Formula; Case; Functional; Remark; O 1s binding energy relative to the average for oxygen in the defect-free film [eV]
InGaZnO₄ in a low-density amorphous state at 4.75 g/cm³; "O atom (neighbours Ga at 1.83 Å (which has 4 O), Ga at 1.87 Å (4 O), Zn at 2.02 Å (4 O); 2.53 Å from the defect) at an O vacancy holding one H (charge -1; as H on metal; the missing O was bonded to 2 In and 1 Zn; nearest metals In at 2.1 Å, In at 2.1 Å, Zn at 2.2 Å, Zn at 2.7 Å and Zn at 3.6 Å)"; LAK ΔSCF on r2SCAN geometries; "not checked against measurements; a learned potential made the glass; metals trap two of the electrons, and in HSE06 such forms are almost never as stable as charge +1; without the cell's charged background, about 0.2 eV higher per unit of positive charge"; -0.09